Task: estimate the GGA-PBE result for ZrSi$_2$O$_6$ (C222) (+3% (001) biaxial strain).
Answer: longest distance from O to its first shell of neighbours 1.639 Å and strain normal to the (001) plane -3.937 %

Q: What does r2SCAN meta-GGA give for HfO2 (C2/m) (+0.8% biaxial strain in the (100) plane)?
A: The longest distance from O to its first shell of neighbours is 2.230 Å and the strain normal to the (100) plane is -0.817 %.

Task: estimate the GGA-PBEsol result for zirconium dioxide (Pca2$_1$) (uniaxial strain ∥ [001]: +2.4%).
Answer: longest distance from O to its first shell of neighbours 2.261 Å and mean transverse strain -0.555 %

Task: estimate the GGA-PBEsol result for SnGeSi2O8 (P1) (-1.2% biaxial strain in the (001) plane).
Answer: longest distance from O to its first shell of neighbours 1.967 Å and strain normal to the (001) plane 0.293 %

Q: What does GGA-PBEsol give for β-K2SO4-type barium orthosilicate (3 GPa)?
A: The longest distance from O to its first shell of neighbours is 1.649 Å and the change in volume is -3.486 %.

Q: What does PBE+D3(BJ) give for MgSnO$_2$ (Pm) (7.5 GPa)?
A: The longest distance from O to its first shell of neighbours is 2.279 Å and the change in volume is -12.44 %.

Task: estimate the r2SCAN meta-GGA result for BaCa$_2$Ti$_3$O$_9$ (Cmmm) (4.5 GPa).
Answer: longest distance from O to its first shell of neighbours 1.956 Å and change in volume -2.246 %

Q: What does DFT-LDA give for SnSi$_2$O$_6$ (C2) (8 GPa)?
A: The longest distance from O to its first shell of neighbours is 1.648 Å and the change in volume is -19.62 %.